First-principles data

When tetragonal Cr2 Mo1 N4 Nb2 W3 (I4mm) is calculated with SevenNet-l3i5 (machine-learned potential), the V/N is 12 Å3/atom.
When monoclinic Ag1 Se4 Si1 Sn1 (C2) is calculated with MACE-MPA-0 (machine-learned potential), the V/N is 30 Å3/atom.
We ran PET-OMat-S (machine-learned potential) on monoclinic Au₆In₂Bi₃Sb (gold indium bismuth antimonide) (Pm) and found that its V/N is 25 Å3/atom.
We ran r2SCAN meta-GGA on trigonal ZrTiNb₂N₄ (zirconium titanium niobium nitride) (P3m1) and found that its V/N is 11 Å3/atom.
We ran DFT (PBEsol) on CuIn (P6/mmm) and found that its V/N is 18 Å3/atom.
When tetragonal ordered Hf₀.₇₅Zr₀.₂₅Fe (P4/mmm) is calculated with r2SCAN meta-GGA, the V/N is 15 Å3/atom.
When monoclinic Ru₄NiAl₄Ge (ruthenium nickel aluminum germanide) (Cm) is calculated with PET-OMat-S (machine-learned potential), the V/N is 13 Å3/atom.
We ran PET-MAD-S 1.6 (machine-learned potential) on monoclinic Cd1 Hg1 Se2 Te2 Zn2 (Pm) and found that its V/N is 29 Å3/atom.
When triclinic Cd2 Cs1 O1 Rb1 Se2 (P-1) is calculated with SevenNet-0 (machine-learned potential), the V/N is 30 Å3/atom.
We ran PET-MAD-S 1.6 (machine-learned potential) on Au5Ga2Sn2 (P-1) and found that its V/N is 20 Å3/atom.
When Sc6Au5Ga (Cmmm) is calculated with MACE-MPA-0 (machine-learned potential), the V/N is 20 Å3/atom.
We ran DFT (PBEsol) on Mg2Rh (C2/m) and found that its V/N is 17 Å3/atom.